Relaxed structures from a DFT study of interstitial K in HfZrO4 (P-1)

They can include metastable forms and reference structures, such as a clean host or a free molecule. Learned potentials proposed many of the starting structures, and made any amorphous part.

A periodic cell (Hf12KO48Zr12, charge +1), relaxed in r2SCAN with forces of up to 0.12 eV/Å left:
73
Lattice="-6.0065 5.1987 -5.2178 -6.0416 -5.2094 -5.2139 -3.3502 0.0228 10.493" pbc="T T T"
O -8.546 -0.868 -7.056
Zr -10.295 0.173 -6.737
Hf -7.412 -2.393 -6.356
Hf -7.187 2.82 -6.091
O -9.017 1.693 -5.987
O -10.915 -1.288 -5.31
O -6.349 -3.947 -5.169
O -11.382 1.267 -5.105
O -6.207 1.275 -5.033
O -8.106 -1.755 -4.414
O -8.054 3.425 -4.336
Hf -9.82 -2.822 -4.107
Hf -9.816 2.356 -4.117
Zr -12.03 -0.23 -3.681
Zr -6.926 -0.233 -3.676
O -8.641 0.864 -3.396
O -10.461 -1.367 -2.706
O -5.304 -1.399 -2.748
O -5.319 3.793 -2.67
O -5.872 -3.855 -2.514
O -10.948 1.344 -2.466
O -5.804 1.315 -2.462
O -12.775 -0.897 -1.761
O -7.638 -0.884 -1.788
O -7.603 4.322 -1.752
O -2.401 -0.785 -1.681
Zr -14.488 0.218 -1.506
Zr -9.367 0.227 -1.487
Zr -4.195 0.203 -1.482
Hf -6.462 -2.391 -1.092
Hf -6.436 2.782 -1.061
O -8.178 -3.469 -0.802
O -8.188 1.732 -0.764
O -3.078 1.787 -0.813
O -10.032 -1.275 -0.112
O -4.864 -1.307 -0.112
O -5.344 1.275 0.13
O -10.55 1.315 0.237
O -12.303 -1.827 0.844
O -7.208 -1.726 0.77
O -7.18 3.462 0.829
Hf -8.895 -2.801 1.095
Hf -8.856 2.374 1.147
Zr -11.172 -0.321 1.504
Zr -5.986 -0.237 1.503
Zr -0.875 -0.213 1.571
O -13.095 0.686 1.698
O -7.759 -4.327 1.813
O -7.689 0.887 1.818
O -2.617 0.856 1.791
K -11.833 2.452 2.288
O -9.586 -1.365 2.494
O -4.411 -1.367 2.515
O -9.557 3.842 2.55
O -10.067 -3.829 2.731
O -4.915 1.337 2.749
O -9.915 1.335 2.861
O -6.776 -0.955 3.306
Zr -8.41 0.201 3.742
Zr -3.326 0.21 3.724
Hf -5.586 -2.343 4.137
Hf -5.554 2.795 4.127
O -7.317 -3.454 4.425
O -7.253 1.706 4.485
O -9.21 -1.275 5.108
O -4.031 -1.269 5.16
O -9.041 3.961 5.229
O -4.441 1.307 5.348
O -6.526 -1.469 5.825
Hf -8.231 -2.802 6.206
Hf -7.998 2.373 6.418
Zr -5.092 -0.098 6.753
O -6.819 0.912 7.118

A periodic cell (Hf12KO48Zr12, charge -1, atomic moments summing to 1.6 μB), relaxed in r2SCAN with forces of up to 0.12 eV/Å left:
73
Lattice="-6.0065 5.1987 -5.2178 -6.0416 -5.2094 -5.2139 -3.3502 0.0228 10.493" pbc="T T T"
O -8.486 -0.838 -6.949
Zr -10.249 0.29 -6.708
Hf -7.349 -2.386 -6.279
Hf -7.376 2.801 -6.281
O -9.048 1.703 -5.873
O -10.932 -1.267 -5.311
O -6.273 -3.932 -5.115
O -11.419 1.291 -5.09
O -6.267 1.263 -5.07
O -8.12 -1.743 -4.368
O -8.146 3.478 -4.365
Hf -9.851 -2.798 -4.116
Hf -9.854 2.394 -4.081
Zr -12.067 -0.229 -3.668
Zr -6.961 -0.196 -3.667
O -8.674 0.894 -3.361
O -5.247 3.9 -2.784
O -10.454 -1.339 -2.693
O -5.369 -1.326 -2.685
O -5.856 -3.83 -2.496
O -11 1.37 -2.47
O -5.838 1.391 -2.462
O -12.792 -0.883 -1.806
O -2.507 -0.873 -1.778
O -7.596 4.357 -1.779
O -7.649 -0.835 -1.739
Zr -9.403 0.247 -1.462
Zr -4.234 0.223 -1.489
Hf -6.497 -2.377 -1.064
Hf -6.46 2.841 -1.064
O -8.221 -3.419 -0.827
O -8.185 1.771 -0.79
O -3.051 1.758 -0.801
O -10.014 -1.254 -0.072
O -4.911 -1.27 -0.093
O -5.377 1.297 0.128
O -10.541 1.298 0.151
K -13.317 -0.104 0.378
O -7.23 -1.741 0.841
O -7.22 3.468 0.818
O -12.192 -1.976 0.967
Hf -8.995 -2.764 1.077
Hf -8.949 2.397 1.099
Zr -6.051 -0.195 1.533
Zr -0.934 -0.215 1.5
O -7.844 -4.33 1.72
Zr -10.976 -0.195 1.718
O -7.784 0.876 1.805
O -2.65 0.882 1.787
O -12.74 1.225 2.109
O -4.451 -1.327 2.515
O -9.59 3.811 2.502
O -9.433 -1.374 2.631
O -10.285 -3.738 2.659
O -4.939 1.386 2.723
O -10.021 1.396 2.826
Zr -8.717 -4.921 3.491
O -6.692 -0.756 3.468
Zr -3.36 0.228 3.715
Zr -8.469 0.242 3.773
Hf -5.629 -2.35 4.157
Hf -5.56 2.804 4.17
O -7.382 -3.291 4.362
O -7.303 1.79 4.458
O -3.999 -1.266 5.117
O -9.232 3.903 5.126
O -9.164 -1.225 5.214
O -4.465 1.267 5.287
O -6.364 -1.657 6.017
Hf -8.061 -2.669 6.375
Hf -8.017 2.328 6.385
Zr -5.131 -0.193 6.755
O -6.963 0.778 7.056

A periodic cell (Hf12KO48Zr12, charge -3), relaxed in r2SCAN:
73
Lattice="-6.0065 5.1987 -5.2178 -6.0416 -5.2094 -5.2139 -3.3502 0.0228 10.493" pbc="T T T"
O -8.529 -0.86 -7.056
Zr -10.347 0.241 -6.844
Hf -7.402 -2.39 -6.363
Hf -7.217 2.806 -6.07
O -8.957 1.692 -5.931
O -10.95 -1.288 -5.291
O -6.387 -3.954 -5.234
O -11.425 1.283 -5.12
O -6.197 1.256 -5.039
O -8.132 -1.767 -4.416
O -8.067 3.415 -4.316
Hf -9.84 -2.823 -4.127
Hf -9.799 2.34 -4.136
Zr -6.921 -0.257 -3.678
Zr -12.032 -0.229 -3.709
Zr -6.816 4.986 -3.624
O -8.651 0.839 -3.377
O -5.285 -1.32 -2.755
O -6.086 -3.759 -2.653
O -10.45 -1.369 -2.707
O -5.251 3.726 -2.638
O -10.965 1.336 -2.487
O -5.847 1.311 -2.466
O -12.76 -0.856 -1.763
O -7.625 -0.87 -1.771
O -2.418 -0.768 -1.68
O -7.578 4.35 -1.739
Zr -14.533 0.215 -1.526
Zr -9.385 0.222 -1.473
Zr -4.203 0.206 -1.5
Hf -6.424 -2.408 -1.114
Hf -6.436 2.796 -1.064
O -8.171 -3.465 -0.821
O -8.208 1.762 -0.792
O -3.107 1.814 -0.847
O -10.021 -1.281 -0.114
O -4.852 -1.296 -0.117
O -5.37 1.268 0.106
O -10.585 1.335 0.191
O -12.312 -1.841 0.822
O -7.201 -1.752 0.783
O -7.21 3.443 0.848
Hf -8.919 -2.804 1.069
Hf -8.91 2.38 1.123
Zr -6.003 -0.24 1.492
Zr -11.162 -0.305 1.565
O -13.17 0.647 1.615
O -2.69 0.815 1.75
O -7.793 -4.359 1.768
O -7.744 0.856 1.764
K -11.911 2.446 2.302
O -9.509 -1.393 2.521
O -4.421 -1.382 2.504
O -9.57 3.813 2.565
O -10.089 -3.806 2.699
O -4.973 1.355 2.712
O -9.967 1.325 2.83
O -6.755 -0.893 3.31
Zr -8.462 0.199 3.715
Zr -3.342 0.226 3.686
Hf -5.606 -2.34 4.126
Hf -5.576 2.81 4.132
O -7.354 -3.416 4.351
O -7.271 1.721 4.434
O -9.223 -1.262 5.113
O -4.002 -1.277 5.133
O -9.026 3.959 5.224
O -4.442 1.302 5.296
O -6.523 -1.45 5.79
Hf -8.222 -2.82 6.201
Hf -7.999 2.387 6.398
Zr -5.113 -0.119 6.725
O -6.85 0.904 7.102

A periodic cell (Hf12KO48Zr12, charge -2, atomic moments summing to 0.8 μB), relaxed in r2SCAN with forces of up to 0.11 eV/Å left:
73
Lattice="-6.0065 5.1987 -5.2178 -6.0416 -5.2094 -5.2139 -3.3502 0.0228 10.493" pbc="T T T"
O -8.491 -0.861 -6.955
Zr -10.25 0.281 -6.709
Hf -7.325 -2.403 -6.268
Hf -7.362 2.788 -6.276
O -9.047 1.697 -5.876
O -10.935 -1.273 -5.309
O -6.279 -3.942 -5.114
O -11.419 1.294 -5.09
O -6.269 1.259 -5.07
O -8.125 -1.735 -4.357
O -8.149 3.469 -4.352
Hf -9.849 -2.798 -4.114
Hf -9.856 2.392 -4.079
Zr -12.083 -0.229 -3.657
Zr -6.955 -0.204 -3.663
O -8.673 0.891 -3.364
O -5.247 3.893 -2.776
O -10.443 -1.333 -2.691
O -5.358 -1.334 -2.679
O -5.858 -3.838 -2.491
O -10.999 1.382 -2.465
O -5.841 1.389 -2.462
O -12.794 -0.889 -1.822
O -2.471 -0.857 -1.752
O -7.595 4.359 -1.777
O -7.644 -0.835 -1.737
Zr -4.22 0.228 -1.495
Zr -9.41 0.25 -1.466
Hf -6.491 -2.38 -1.064
Hf -6.466 2.841 -1.064
O -8.211 -3.419 -0.829
O -3.042 1.747 -0.779
O -8.185 1.767 -0.801
O -4.903 -1.27 -0.093
O -10.008 -1.249 -0.073
O -5.381 1.297 0.123
O -10.54 1.289 0.154
K -13.327 -0.082 0.317
O -7.226 -1.731 0.834
O -7.23 3.47 0.809
O -12.215 -1.957 0.947
Hf -9.006 -2.752 1.072
Hf -8.965 2.397 1.097
Zr -6.052 -0.194 1.532
Zr -0.928 -0.217 1.503
O -7.839 -4.309 1.723
Zr -10.972 -0.224 1.732
O -7.798 0.871 1.796
O -2.648 0.883 1.792
O -12.752 1.181 2.101
O -4.45 -1.321 2.512
O -10.385 -3.652 2.625
O -9.388 -1.366 2.632
O -9.525 3.725 2.561
O -4.944 1.396 2.71
O -10.059 1.365 2.82
Zr -8.807 -4.921 3.428
O -6.678 -0.733 3.47
Zr -3.365 0.235 3.72
Zr -8.479 0.245 3.766
Hf -5.641 -2.336 4.172
Hf -5.568 2.81 4.165
O -7.396 -3.252 4.354
O -7.3 1.786 4.458
O -3.978 -1.261 5.115
O -9.241 3.899 5.148
O -9.161 -1.22 5.222
O -4.464 1.282 5.268
O -6.35 -1.672 6.035
Hf -8.038 -2.667 6.365
Hf -8.009 2.325 6.384
Zr -5.063 -0.179 6.799
O -6.96 0.777 7.063

A periodic cell (Hf12KO48Zr12, atomic moments summing to 0.9 μB), relaxed in r2SCAN with forces of up to 0.13 eV/Å left:
73
Lattice="-6.0065 5.1987 -5.2178 -6.0416 -5.2094 -5.2139 -3.3502 0.0228 10.493" pbc="T T T"
O -8.498 -0.834 -6.953
Zr -10.253 0.295 -6.706
Hf -7.369 -2.38 -6.275
Hf -7.391 2.805 -6.285
O -9.043 1.696 -5.865
O -10.934 -1.268 -5.313
O -6.267 -3.931 -5.127
O -11.419 1.292 -5.09
O -6.259 1.272 -5.068
O -8.12 -1.744 -4.373
O -8.141 3.483 -4.378
Hf -9.854 -2.798 -4.113
Hf -9.852 2.393 -4.081
Zr -12.06 -0.228 -3.678
Zr -6.964 -0.191 -3.672
O -8.669 0.899 -3.355
O -5.251 3.907 -2.795
O -10.466 -1.336 -2.688
O -5.371 -1.318 -2.69
O -5.858 -3.825 -2.502
O -10.996 1.36 -2.468
O -5.825 1.392 -2.462
O -12.814 -0.896 -1.799
O -2.525 -0.884 -1.802
O -7.598 4.354 -1.785
O -7.652 -0.84 -1.743
Zr -9.393 0.243 -1.463
Zr -4.242 0.218 -1.478
Hf -6.499 -2.375 -1.064
Hf -6.457 2.841 -1.068
O -8.224 -3.425 -0.818
O -8.186 1.77 -0.783
O -3.056 1.76 -0.808
O -10.017 -1.256 -0.066
O -4.914 -1.272 -0.093
O -10.545 1.3 0.15
O -5.378 1.298 0.134
K -13.297 -0.106 0.411
O -7.231 -1.739 0.843
O -7.218 3.475 0.818
O -12.172 -1.981 0.981
Hf -8.978 -2.771 1.077
Hf -8.939 2.404 1.092
Zr -6.05 -0.192 1.532
Zr -0.939 -0.21 1.496
O -7.824 -4.326 1.742
Zr -10.996 -0.181 1.714
O -7.782 0.883 1.811
O -2.651 0.882 1.787
O -12.733 1.258 2.119
O -4.458 -1.332 2.516
O -9.615 3.875 2.469
O -9.479 -1.373 2.621
O -10.192 -3.791 2.7
O -4.938 1.382 2.734
O -10.011 1.405 2.824
Zr -8.668 -4.947 3.531
O -6.708 -0.774 3.466
Zr -3.357 0.223 3.712
Zr -8.46 0.249 3.778
Hf -5.626 -2.361 4.139
Hf -5.55 2.801 4.178
O -7.395 -3.312 4.347
O -7.29 1.781 4.471
O -4.017 -1.273 5.112
O -9.22 3.914 5.096
O -9.166 -1.222 5.205
O -4.465 1.256 5.31
O -6.373 -1.659 6.003
Hf -8.083 -2.67 6.383
Hf -8.02 2.333 6.39
Zr -5.179 -0.202 6.716
O -6.946 0.793 7.058

A periodic cell (Hf12KO48Zr12, charge +1), relaxed in r2SCAN with forces of up to 0.14 eV/Å left:
73
Lattice="-6.0065 5.1987 -5.2178 -6.0416 -5.2094 -5.2139 -3.3502 0.0228 10.493" pbc="T T T"
O -8.537 -0.909 -7.032
Zr -10.254 0.195 -6.695
Hf -7.41 -2.419 -6.295
Hf -7.353 2.808 -6.272
O -9.062 1.733 -6.022
O -10.924 -1.297 -5.319
O -6.254 -3.94 -5.067
O -11.386 1.276 -5.082
O -6.244 1.265 -5.136
O -8.156 -1.747 -4.39
O -8.091 3.447 -4.386
Hf -9.866 -2.827 -4.084
Hf -9.827 2.389 -4.113
Zr -12.056 -0.215 -3.689
Zr -6.97 -0.238 -3.726
O -8.668 0.861 -3.43
O -5.263 -1.315 -2.806
O -10.475 -1.357 -2.7
O -5.332 3.869 -2.704
O -5.829 -3.832 -2.462
O -10.953 1.364 -2.479
O -5.797 1.365 -2.522
O -7.606 -0.867 -1.786
O -2.472 -0.86 -1.761
O -12.724 -0.806 -1.745
O -7.618 4.347 -1.748
Zr -9.373 0.198 -1.509
Zr -4.226 0.27 -1.491
Zr -14.443 0.241 -1.423
Hf -6.462 -2.38 -1.071
Hf -6.461 2.809 -1.077
O -8.193 -3.446 -0.78
O -8.191 1.762 -0.824
O -3.017 1.68 -0.668
O -10.039 -1.304 -0.109
O -4.892 -1.281 -0.101
O -10.479 1.241 0.096
O -5.387 1.276 0.122
O -12.387 -1.703 0.789
O -7.214 -1.744 0.819
O -7.193 3.445 0.836
Hf -8.927 -2.804 1.094
Hf -8.928 2.413 1.058
Zr -11.191 -0.233 1.494
Zr -6.011 -0.239 1.54
Zr -0.928 -0.2 1.543
O -7.791 0.854 1.739
O -7.782 -4.334 1.818
O -12.942 0.789 1.84
O -2.634 0.888 1.85
O -4.431 -1.35 2.533
O -9.609 -1.331 2.459
O -9.469 3.852 2.592
O -4.957 1.346 2.75
O -10.136 1.406 2.689
O -10.007 -3.832 2.816
O -6.779 -0.9 3.428
Zr -8.635 0.261 3.519
Zr -3.347 0.236 3.743
Hf -5.591 2.819 4.128
Hf -5.541 -2.412 4.173
O -7.374 1.858 4.333
O -7.283 -3.421 4.492
O -9.254 -1.29 5.076
O -3.971 -1.262 5.162
O -9.131 3.961 5.192
O -4.499 1.268 5.386
K -7.333 -0.138 5.62
O -6.125 -1.93 6.214
Hf -8.032 -2.892 6.413
Hf -8.063 2.521 6.375
Zr -4.937 -0.198 6.929
O -6.666 1.167 7.291

A periodic cell (Hf12KO48Zr12, charge +1), relaxed in r2SCAN with forces of up to 0.17 eV/Å left:
73
Lattice="-6.0065 5.1987 -5.2178 -6.0416 -5.2094 -5.2139 -3.3502 0.0228 10.493" pbc="T T T"
O -8.531 -0.858 -7.033
Zr -10.257 0.232 -6.736
Hf -7.383 -2.379 -6.304
Hf -7.345 2.816 -6.269
O -9.074 1.773 -6.04
O -10.926 -1.261 -5.342
O -6.293 1.288 -5.154
O -6.27 -3.878 -5.101
O -11.387 1.315 -5.107
O -8.122 -1.73 -4.433
O -8.086 3.473 -4.393
Hf -9.848 -2.807 -4.134
Hf -9.809 2.417 -4.132
Zr -12.059 -0.177 -3.731
Zr -6.922 -0.212 -3.737
O -8.648 0.888 -3.457
O -10.478 -1.342 -2.747
O -5.31 -1.319 -2.746
O -5.319 3.864 -2.734
O -5.831 -3.828 -2.506
O -10.939 1.356 -2.505
O -5.833 1.377 -2.525
O -7.639 -0.869 -1.85
O -12.729 -0.757 -1.781
O -7.606 4.359 -1.784
O -2.481 -0.837 -1.743
Zr -9.338 0.229 -1.536
Zr -4.256 0.266 -1.534
Zr -14.475 0.273 -1.43
Hf -6.441 -2.353 -1.126
Hf -11.624 -2.264 -1.13
Hf -6.443 2.836 -1.098
O -8.146 -3.442 -0.811
O -8.176 1.774 -0.819
O -3.05 1.762 -0.807
O -4.88 -1.25 -0.119
O -10.054 -1.242 -0.142
O -10.487 1.287 0.093
O -5.374 1.306 0.11
O -7.256 -1.64 0.667
O -12.378 -1.731 0.79
O -7.211 3.498 0.807
Hf -8.899 -2.76 1.087
Hf -8.918 2.417 1.062
Zr -11.222 -0.201 1.49
Zr -6.043 -0.246 1.495
Zr -0.891 -0.171 1.513
O -7.765 -4.263 1.829
O -12.933 0.857 1.822
O -7.79 0.893 1.78
O -2.651 0.902 1.798
O -9.65 -1.325 2.47
O -4.469 -1.335 2.525
O -9.488 3.844 2.59
O -10.153 1.399 2.695
O -10.053 -3.829 2.821
O -4.994 1.354 2.803
O -6.949 -1.13 3.208
Zr -8.683 0.251 3.575
Zr -3.288 0.267 3.732
Hf -5.555 -2.468 4.122
O -7.488 1.978 4.29
O -7.266 -3.469 4.502
K -6.271 0.19 4.862
O -9.122 -1.219 5.112
O -4.021 -1.238 5.14
O -9.145 4.006 5.183
O -4.36 1.344 5.421
O -6.248 -1.803 6.155
Hf -8.075 2.46 6.327
Hf -8.025 -2.77 6.367
Zr -4.984 -0.213 6.975
O -6.834 0.952 7.068

A periodic cell (Hf12KO48Zr12, atomic moments summing to 0.8 μB), relaxed in r2SCAN with forces of up to 0.20 eV/Å left:
73
Lattice="-6.0065 5.1987 -5.2178 -6.0416 -5.2094 -5.2139 -3.3502 0.0228 10.493" pbc="T T T"
O -8.551 -0.932 -7.142
Zr -10.207 0.199 -6.712
Hf -7.377 -2.336 -6.312
Hf -7.342 2.801 -6.317
O -9.048 1.724 -5.98
O -10.998 -1.264 -5.339
O -6.223 1.306 -5.124
O -6.33 -3.881 -5.018
O -11.342 1.294 -4.991
O -8.309 -1.45 -4.638
O -8.039 3.379 -4.39
Hf -9.778 2.385 -4.037
Zr -6.89 -0.105 -3.699
Zr -6.907 4.906 -3.709
Zr -12.053 -0.217 -3.631
O -8.622 0.913 -3.335
K -7.625 -2.74 -2.953
O -10.434 -1.374 -2.697
O -5.34 -1.38 -2.666
O -5.309 3.833 -2.729
O -5.813 1.39 -2.509
O -5.714 -3.885 -2.386
O -10.951 1.345 -2.418
O -2.503 -0.868 -1.774
O -7.63 4.363 -1.788
O -12.77 -0.854 -1.734
O -7.546 -0.76 -1.633
Zr -4.243 0.224 -1.527
Zr -9.331 0.231 -1.444
Zr -14.51 0.252 -1.44
Hf -6.49 2.835 -1.095
Hf -6.316 -2.365 -0.836
O -8.217 1.819 -0.772
O -3.075 1.773 -0.838
O -8.144 -3.471 -0.723
O -10 -1.276 -0.066
O -4.821 -1.234 0.002
O -5.468 1.287 0.075
O -10.485 1.3 0.169
O -12.341 -1.715 0.823
O -7.176 -1.75 0.936
O -7.204 3.477 0.852
Hf -3.953 2.398 0.962
Hf -8.938 -2.818 1.143
Hf -8.916 2.413 1.146
Zr -11.128 -0.21 1.543
Zr -5.998 -0.18 1.61
O -2.849 0.684 1.662
O -12.838 0.903 1.844
O -7.755 0.88 1.831
O -7.77 -4.313 1.866
O -4.441 -1.38 2.593
O -9.545 -1.339 2.556
O -9.552 3.871 2.551
O -4.969 1.377 2.75
O -10.081 -3.827 2.787
O -10.058 1.367 2.78
O -6.73 -0.845 3.511
Zr -3.369 0.214 3.73
Zr -8.467 0.239 3.764
Hf -5.569 -2.386 4.198
Hf -5.554 2.842 4.167
O -7.27 1.77 4.449
O -7.32 -3.433 4.487
O -9.117 3.958 5.147
O -9.151 -1.252 5.195
O -4.008 -1.253 5.167
O -4.471 1.307 5.367
O -6.311 -1.721 6.099
Hf -8.004 2.43 6.349
Hf -8 -2.798 6.399
Zr -5.121 -0.19 6.793
O -6.864 0.894 7.053

A periodic cell (Hf12KO48Zr12, charge -1, atomic moments summing to 1.6 μB), relaxed in r2SCAN with forces of up to 0.12 eV/Å left:
73
Lattice="-6.0065 5.1987 -5.2178 -6.0416 -5.2094 -5.2139 -3.3502 0.0228 10.493" pbc="T T T"
O -8.551 -0.85 -7.038
Zr -10.277 0.235 -6.748
Hf -7.401 -2.358 -6.3
Hf -7.373 2.814 -6.312
O -9.095 1.765 -6.029
O -11.005 -1.27 -5.394
O -6.337 -3.906 -5.098
O -6.272 1.282 -5.136
O -11.332 1.283 -5.041
O -8.218 -1.705 -4.476
O -8.063 3.397 -4.385
Hf -9.796 2.389 -4.067
Zr -12.117 -0.181 -3.666
Zr -6.887 -0.208 -3.648
O -8.672 0.858 -3.383
O -10.615 -1.298 -2.781
O -5.337 3.891 -2.754
O -5.224 -1.391 -2.643
O -5.856 1.443 -2.552
O -5.89 -3.834 -2.457
O -11.003 1.399 -2.44
K -8.681 -2.436 -2.228
O -2.497 -0.826 -1.765
O -7.667 4.322 -1.834
O -12.834 -0.855 -1.721
O -7.417 -0.647 -1.592
Zr -4.314 0.207 -1.573
Zr -9.379 0.32 -1.479
Zr -14.555 0.252 -1.427
Hf -6.516 2.844 -1.131
Hf -6.327 -2.368 -0.914
O -3.111 1.784 -0.899
O -8.25 1.854 -0.776
O -8.011 -3.725 -0.514
O -9.991 -1.305 -0.144
O -4.823 -1.255 -0.005
O -5.477 1.267 0.052
O -10.525 1.288 0.173
O -7.245 3.51 0.823
O -12.349 -1.738 0.852
O -7.206 -1.747 0.902
Hf -3.954 2.393 0.865
Hf -8.949 -2.846 1.15
Hf -8.948 2.423 1.141
Zr -11.177 -0.207 1.543
Zr -0.957 -0.203 1.492
Zr -6.04 -0.195 1.581
O -2.742 0.781 1.677
O -12.926 0.881 1.834
O -7.787 0.893 1.828
O -7.778 -4.258 1.981
O -9.598 -1.328 2.537
O -9.566 3.877 2.549
O -4.471 -1.363 2.568
O -4.951 1.408 2.711
O -10.128 -3.814 2.774
O -10.102 1.38 2.765
O -6.767 -0.834 3.497
Zr -3.393 0.139 3.756
Zr -8.525 0.244 3.763
Hf -5.624 2.847 4.147
Hf -5.635 -2.377 4.203
O -7.314 1.775 4.438
O -7.344 -3.437 4.501
O -9.152 -1.265 5.171
O -4.066 -1.275 5.183
O -9.15 3.953 5.161
O -4.489 1.304 5.353
O -6.366 -1.728 6.103
Hf -8.073 2.431 6.34
Hf -8.1 -2.784 6.383
Zr -5.172 -0.19 6.79
O -6.923 0.878 7.017

A periodic cell (Hf12KO48Zr12, charge -3), relaxed in r2SCAN with forces of up to 0.15 eV/Å left:
73
Lattice="-6.0065 5.1987 -5.2178 -6.0416 -5.2094 -5.2139 -3.3502 0.0228 10.493" pbc="T T T"
O -8.508 -0.897 -6.983
Zr -10.257 0.254 -6.738
Hf -7.348 -2.441 -6.278
Hf -7.37 2.788 -6.31
O -9.046 1.674 -5.92
O -10.931 -1.304 -5.338
O -6.272 -3.952 -5.137
O -6.297 1.224 -5.109
O -11.397 1.268 -5.13
O -8.138 -1.761 -4.372
O -8.185 3.466 -4.391
Hf -9.863 -2.836 -4.134
Hf -9.859 2.365 -4.107
Zr -12.05 -0.261 -3.675
Zr -6.963 -0.233 -3.686
O -8.678 0.861 -3.394
O -5.259 3.87 -2.784
O -10.413 -1.362 -2.701
O -5.381 -1.376 -2.701
O -5.865 -3.867 -2.513
O -10.962 1.352 -2.461
O -5.888 1.372 -2.498
O -12.788 -0.943 -1.872
O -7.652 -0.866 -1.762
O -2.527 -0.896 -1.788
O -7.61 4.329 -1.813
Zr -9.409 0.216 -1.473
Zr -4.251 0.201 -1.524
Hf -6.518 -2.412 -1.065
Hf -6.474 2.823 -1.089
O -8.238 -3.472 -0.84
O -8.194 1.744 -0.817
O -3.07 1.712 -0.778
O -10.028 -1.284 -0.082
O -4.923 -1.301 -0.121
O -5.411 1.27 0.094
K -13.37 -0.094 0.204
O -10.535 1.253 0.152
O -7.266 -1.716 0.788
O -7.24 3.465 0.777
O -12.271 -1.948 0.922
Hf -9.033 -2.853 1.096
Hf -8.975 2.386 1.079
Zr -6.073 -0.23 1.499
Zr -0.929 -0.237 1.47
O -7.6 -4.196 1.701
Zr -10.978 -0.303 1.697
O -7.809 0.872 1.779
O -2.652 0.858 1.772
O -12.769 1.101 2.042
O -4.462 -1.351 2.485
O -9.555 3.741 2.53
O -10.575 -3.62 2.607
O -9.391 -1.356 2.623
O -4.954 1.377 2.672
O -10.085 1.346 2.772
Zr -8.786 -4.836 3.232
O -6.685 -0.744 3.453
Zr -8.492 0.233 3.745
Zr -3.388 0.208 3.699
Hf -5.642 -2.353 4.143
Hf -5.566 2.786 4.14
O -7.399 -3.237 4.332
O -7.327 1.779 4.43
O -3.999 -1.296 5.085
O -9.162 -1.238 5.209
O -4.555 1.257 5.213
O -9.267 3.845 5.163
O -6.338 -1.715 6.026
Hf -8.046 -2.692 6.339
Hf -8.052 2.318 6.35
Zr -5.08 -0.162 6.773
O -7.02 0.753 7.026

A periodic cell (Hf12KO48Zr12, charge +1), relaxed in r2SCAN with forces of up to 0.16 eV/Å left:
73
Lattice="-6.0065 5.1987 -5.2178 -6.0416 -5.2094 -5.2139 -3.3502 0.0228 10.493" pbc="T T T"
O -8.511 -0.85 -6.978
Zr -10.264 0.283 -6.701
Hf -7.383 -2.379 -6.266
Hf -7.403 2.802 -6.291
O -9.053 1.693 -5.881
O -10.929 -1.268 -5.312
O -6.273 -3.926 -5.131
O -11.423 1.29 -5.087
O -6.253 1.281 -5.067
O -8.124 -1.737 -4.384
O -8.15 3.477 -4.39
Hf -9.857 -2.799 -4.107
Hf -9.86 2.394 -4.082
Zr -12.048 -0.228 -3.672
Zr -6.965 -0.189 -3.67
O -8.669 0.902 -3.362
O -5.261 3.904 -2.799
O -10.468 -1.34 -2.678
O -5.364 -1.318 -2.698
O -5.833 -3.823 -2.513
O -10.994 1.358 -2.46
O -5.825 1.388 -2.461
O -12.82 -0.893 -1.788
O -2.525 -0.886 -1.811
O -7.605 4.351 -1.786
O -7.652 -0.844 -1.746
Zr -9.384 0.247 -1.471
Zr -4.243 0.218 -1.476
Hf -6.493 -2.377 -1.071
Hf -6.456 2.842 -1.07
O -8.22 -3.428 -0.814
O -8.187 1.773 -0.778
O -3.051 1.754 -0.8
O -4.914 -1.274 -0.098
O -10.013 -1.249 -0.048
O -5.376 1.301 0.136
O -10.536 1.281 0.174
K -13.358 -0.12 0.405
O -7.226 -1.739 0.839
O -7.211 3.48 0.818
O -12.17 -1.923 0.998
Hf -8.958 -2.777 1.066
Hf -8.923 2.418 1.094
Zr -6.045 -0.192 1.53
Zr -0.958 -0.214 1.497
O -7.821 -4.331 1.749
Zr -10.971 -0.187 1.718
O -7.779 0.889 1.821
O -2.654 0.887 1.792
O -12.711 1.187 2.08
O -4.463 -1.334 2.518
O -9.605 3.887 2.469
O -9.501 -1.34 2.597
O -10.168 -3.783 2.696
O -4.942 1.384 2.74
O -10.007 1.386 2.817
Zr -8.668 -4.931 3.527
O -6.714 -0.786 3.47
Zr -3.363 0.22 3.712
Zr -8.431 0.263 3.797
Hf -5.623 -2.368 4.137
Hf -5.537 2.807 4.174
O -7.403 -3.324 4.343
O -7.278 1.795 4.492
O -4.026 -1.279 5.113
O -9.24 3.926 5.083
O -9.164 -1.225 5.196
O -4.468 1.266 5.317
O -6.378 -1.676 6.01
Hf -8.092 -2.668 6.384
Hf -8.031 2.332 6.412
Zr -5.182 -0.209 6.716
O -6.932 0.812 7.062
